crystal  symmetry  method  remark  enthalpy of formation [eV per atom]
CdTiSi2O7  C2  revPBE  -  -2.4
trigonal Au3Cu3Sn5In  P3m1  LAK  doubtful: it includes the strain energy of another functional's geometry  0.1